Simulation summary

At the MACE-MPA-0 (machine-learned potential) level, ZnCdAl4O8 (C2/m) shows a Θ_D (elastic) of 645.3 K.